Computed values

crystal & space group & case & method & V/N [Å^3/atom] \\
\hline
Cd3SeTe2 & P3m1 & +0.5% uniaxial strain along [1-100] & bond-order (force field) & 32 \\